DFT results

Q: What does DFT (PBEsol) give for the (100) surface of V8N (P42/mnm) (17.2 Å film)?
A: The work function is 4.76 eV.

Q: What does N12 give for the (1 1 0) surface plane of Rh5CoAl4 (P4/mmm) (thickness t = 4.2 Å)?
A: The work function is 4.56 eV.

Q: What does HSE06 hybrid DFT give for the (1 1 0) surface plane of MgRh2Al (P4/mmm) (thickness t = 10.6 Å)?
A: The work function is 4.44 eV.

Q: What does DFT (PBEsol) give for the (11-20) surface plane of La2Ni2AsP (P-6m2) (thickness t = 8.1 Å)?
A: The work function is 3.39 eV.